Simulation summary

Formula & Symmetry & Case & Method & Remark & Result \\
\hline
SrMg$_2$Rh(11$\bar{2}$0) slab & R3m, No. 160 & film 4.6 angstroms in thickness & r2SCAN & - & electronic density of states near the Fermi level (within about 0.2 eV) 0.491 states/eV per atom \\
L12 FePd$_3$(311) slab & - & film 5.8 angstroms in thickness & AM05 & - & electronic density of states near the Fermi level (within about 0.2 eV) 0.884 states/eV per atom; maximum site-projected spin moment 3.426 μB \\
Ba$_2$Zn$_2$Al(010) slab & C2/m, No. 12 & film 4.9 angstroms in thickness & r2SCAN & - & electronic density of states near the Fermi level (within about 0.2 eV) 0.764 states/eV per atom \\
Mg$_5$VRh$_6$(010) slab & Cmmm, No. 65 & film 12.9 angstroms in thickness & vdW-DF-C09 & - & electronic density of states near the Fermi level (within about 0.2 eV) 0.445 states/eV per atom \\
TaSn$_3$S$_2$Se$_6$ & P2/m, No. 10 & free-standing 2D crystal, 1L nanosheet & LDA & - & electronic density of states near the Fermi level (within about 0.2 eV) 0.158 states/eV per atom \\
Ta$_7$Cr$_6$(10$\bar{1}$1) slab & R$\bar{3}$m, No. 166 & film 8.4 angstroms in thickness & N12 & - & electronic density of states near the Fermi level (within about 0.2 eV) 1.181 states/eV per atom \\
V$_4$Au$_2$CN(10$\bar{1}$0) slab & P$\bar{3}$m1, No. 164 & film 10.1 angstroms in thickness & HSE06 & - & electronic density of states near the Fermi level (within about 0.2 eV) 0.509 states/eV per atom \\
Hf$_6$VAs$_2$(10$\bar{1}$0) slab & P$\bar{6}$2m, No. 189 & film 19.1 angstroms in thickness & TASK & - & electronic density of states near the Fermi level (within about 0.2 eV) 0.644 states/eV per atom \\
TaPd$_2$Zn & P4/mmm, No. 123 & - & r2SCAN & - & electronic density of states near the Fermi level (within about 0.2 eV) 0.459 states/eV per atom; average electron speed at the Fermi level 5.498 10⁵ m/s \\
TiNb7 & I4/mmm & (100) surface, 4.6 Å film & r2SCAN+SOC & doubtful & electronic density of states near the Fermi level (within about 0.2 eV) 1.255 states/eV per atom \\
MgLaZn2In & I-4m2 & (100) surface, 4.4 Å film & MS0 & - & electronic density of states near the Fermi level (within about 0.2 eV) 0.990 states/eV per atom \\
AuCu$_2$Sn$_4$ & - & slab cut parallel to the (0001) plane, thickness t ≈ 9 Å (ordered-cell indices), Bi substitution at the outermost Sn sites & HSEsol & - & electronic density of states near the Fermi level (within about 0.2 eV) 0.436 states/eV per atom \\
Nb$_2$W$_2$Mo$_3$ & C2/m, No. 12 & - & r2SCAN+SOC & - & electronic density of states near the Fermi level (within about 0.2 eV) 0.465 states/eV per atom \\
MgPtIn & F-43m & - & mBEEF & - & electronic density of states near the Fermi level (within about 0.2 eV) 0.437 states/eV per atom; average electron speed at the Fermi level 9.085 10⁵ m/s \\
NiSi & - & slab cut parallel to the (001) plane, ~8 Å thick, outermost Ni replaced by Co & r2SCAN & - & electronic density of states near the Fermi level (within about 0.2 eV) 0.387 states/eV per atom \\
Hf$_2$Si & - & slab cut parallel to the (10$\bar{1}$0) plane, ~12 Å thick, outermost Hf replaced by Zr & PBEsol & - & electronic density of states near the Fermi level (within about 0.2 eV) 0.768 states/eV per atom \\
Sc$_6$C$_2$Bi$_3$(101) slab & I4/mmm, No. 139 & film 8.7 angstroms in thickness & LDA & - & electronic density of states near the Fermi level (within about 0.2 eV) 0.601 states/eV per atom \\
Zr$_2$MoGe$_2$(100) slab & P4/mbm, No. 127 & film 6.8 angstroms in thickness & r2SCAN & - & electronic density of states near the Fermi level (within about 0.2 eV) 0.953 states/eV per atom \\
HfAuCuIn(110) slab & F$\bar{4}$3m, No. 216 & film 6.9 angstroms in thickness & r2SCAN+SOC & - & electronic density of states near the Fermi level (within about 0.2 eV) 0.664 states/eV per atom \\
Hf$_3$Rh$_2$PdAl$_3$(10$\bar{1}$0) slab & P$\bar{6}$2m, No. 189 & film 6.2 angstroms in thickness & HSE06 & - & electronic density of states near the Fermi level (within about 0.2 eV) 0.741 states/eV per atom \\
Pt$_8$PdAl$_2$(100) slab & C2/m, No. 12 & film 13.3 angstroms in thickness & WC & - & electronic density of states near the Fermi level (within about 0.2 eV) 0.771 states/eV per atom \\
TaVCrC$_2$(11$\bar{2}$0) slab & R3m, No. 160 & film 4.5 angstroms in thickness & PBEsol & - & electronic density of states near the Fermi level (within about 0.2 eV) 0.748 states/eV per atom \\
Sr$_3$Cu$_2$Sn$_4$ & C2/m, No. 12 & - & vdW-DF-cx & - & electronic density of states near the Fermi level (within about 0.2 eV) 0.493 states/eV per atom \\
hexagonal Ni$_3$Sn & - & - & r2SCAN & - & electronic density of states near the Fermi level (within about 0.2 eV) 0.567 states/eV per atom \\